{"compound": "rhombohedral BiAc2Te", "space_group": "No. 166", "method": "r2SCAN", "E_form [eV/atom]": -1.6}